r2SCAN+D3(BJ) predicts that arsenic-site bismuth (Bi_As) (site 2 of 2) in orpiment (arsenic trisulfide) (1 of 16 replaced) has a substitution energy of -0.31 eV.
WC predicts that Ga substituting for Zn (site 1 of 2) in MgTiRh4Zn2 (P4/mmm) (1 in 8) (remark: doubtful: it includes the strain energy of another functional's geometry) has a substitution energy of -0.93 eV.
N12 gives Ga substituting for Zn (10-fold site) in LuZn12 (C2/m) (1 in 24) (remark: doubtful: it includes the strain energy of another functional's geometry) a substitution energy of 0.01 eV.
LDA gives tellurium-site selenium (Se_Te) in CrSc6Te2 (P-62m) (1 of 6 replaced) (remark: doubtful: it includes the strain energy of another functional's geometry) a substitution energy of -0.51 eV.
PBEsol+D3(BJ) gives selenium-site tellurium (Te_Se) in AsCd4ISe2 (I-42m) (1 of 8 replaced) (remark: doubtful: it includes the strain energy of another functional's geometry) a substitution energy of 0.41 eV.
PBEsol predicts that Mn substituting for Cr in CrPt6In (P4/mmm) (1 in 4) has a substitution energy of -0.39 eV.
HSE06 gives silicon-site boron (B_Si) (site 6 of 11) in Si11Sn (Pm) (1 of 22 replaced) (remark: doubtful: it includes the strain energy of another functional's geometry) a substitution energy of 1.18 eV.
r2SCAN gives selenium-site phosphorus (P_Se) in HfSe (I41md) (1 of 18 replaced) a substitution energy of -0.25 eV.
PET-OMat-S (machine-learned potential) gives iridium-site platinum (Pt_Ir) in Ga4IrRu2Sr (R-3m) (1 of 4 replaced) a substitution energy of -0.38 eV.
r2SCAN gives Si substituting for Ga in AuZn4Ga (P4/mmm) (1 in 4) (remark: doubtful) a substitution energy of 0.65 eV.
HSE06 predicts that Sb substituting for Cd (site 5 of 5) in Cd5ZnSe5Te (Pmm2) (1 in 10) (remark: doubtful: it includes the strain energy of another functional's geometry) has a substitution energy of 3.13 eV.
optPBE-vdW gives Au substituting for Zn in Ca2MgZnBi4 (C2) (1 in 4) (remark: doubtful: it includes the strain energy of another functional's geometry) a substitution energy of -0.52 eV.